DFT results

compound  space group  functional  net spin moment (with spin-orbit coupling) [μB per formula unit]
Ba4YSn3O12  Im-3m  r2SCAN  0.99